| compound | space group | functional | computed band gap Eg [eV] |
|---|---|---|---|
| Bi₃GdO₆ | R-3m | r2SCAN+rVV10 | 0.58 |